First-principles data

Within PBEsol, RuCoPbO6 (#149) is found to have an electronic density of states near the Fermi level (within about 0.2 eV) of 0.413 states/eV per atom, a DOS spin polarization near EF of 44.57 %, a Hill shear modulus of 51.53 GPa, an E_VRH of 129.9 GPa, a C11 of 236.9 GPa and a C12 of 107.8 GPa.

The (110) facet of Mg3ScNi4 (#123) (film 6.5 angstroms in thickness) was studied in HSE06, where its electronic density of states near the Fermi level (within about 0.2 eV) equals 0.380 states/eV per atom.

A film with its surfaces parallel to the (100) planes of La2Rh2Pd (film thickness ~9 Å, plane indexed on the ordered lattice) was studied in PBEsol+U, where its electronic density of states near the Fermi level (within about 0.2 eV) equals 0.687 states/eV per atom.

A film with its surfaces parallel to the (101) planes of La2PdGa10 (film thickness ~13 Å, plane indexed on the ordered lattice) was studied in HSE06, where its electronic density of states near the Fermi level (within about 0.2 eV) equals 0.253 states/eV per atom.

The (100) facet of ScPt2Si2 (#129) (film 11.6 angstroms in thickness) was studied in r2SCAN+SOC, where its electronic density of states near the Fermi level (within about 0.2 eV) equals 0.456 states/eV per atom.

The (001) surface of Au4Al (P213) (6.9 Å film) was studied in PBEsol (remark: doubtful), where its electronic density of states near the Fermi level (within about 0.2 eV) equals 0.374 states/eV per atom.

A film with its surfaces parallel to the (11-20) planes of BaAgSi (thickness ≈ 11 Å, indices referred to the ordered cell, Au substituted for the outermost Ag) was studied in r2SCAN, where its electronic density of states near the Fermi level (within about 0.2 eV) equals 0.838 states/eV per atom.

The (10-11) facet of Ag2Al3 (#166) (film 7.6 angstroms in thickness) was studied in HSE06, where its electronic density of states near the Fermi level (within about 0.2 eV) equals 0.212 states/eV per atom.